Computed values

compound & symmetry & theory & remark & top zone-centre optical mode [1/cm] \\
\hline
Al3B2P4As & Cm & PET-MAD-S 1.6 (machine-learned potential) & without LO-TO splitting & 679 \\
MnFeGa & I4mm & GGA-PBEsol & without LO-TO splitting & 300 \\
RbZnP & P6₃/mmc & GGA-PBEsol & without LO-TO splitting & 319 \\
FePtPdNi & I-4m2 & EAM (force field) & without LO-TO splitting & 255 \\
Sc3TaNb2C6 & C2/m & PET-MAD-S 1.6 (machine-learned potential) & without LO-TO splitting & 680 \\
CrPd4 & I4/m & GGA-PBEsol & not the ground state; without LO-TO splitting & 219 \\
ZrFeRhGa & F-43m & MACE-MPA-0 (machine-learned potential) & without LO-TO splitting & 199 \\
BeCd₂ZnS₄ & R3m & PET-OMat-S (machine-learned potential) & without LO-TO splitting & 593 \\
Hf₂ZrC₂N & P3m1 & GGA-PBEsol & without LO-TO splitting & 651 \\
TiNb₂B₂ & P4/mbm & MACE-MPA-0 (machine-learned potential) & without LO-TO splitting & 676 \\
HfZr₂N & R-3m & PET-OMat-S (machine-learned potential) & without LO-TO splitting & 470 \\
Y₆MnAs₂ & P-62m & GGA-PBEsol & without LO-TO splitting & 218 \\
IrPtGe₂ & P2₁/m & GGA-PBEsol & without LO-TO splitting & 266 \\
Ca₃Ag₂Zn & Cmmm & GGA-PBEsol & without LO-TO splitting & 183 \\
AsSeCl & P3m1 & PET-OMAD-S+D3(BJ) (machine-learned potential) & without LO-TO splitting & 284 \\
ordered InSe₀.₅S₀.₅ & Pmn2₁ & rVV10 & without LO-TO splitting & 271 \\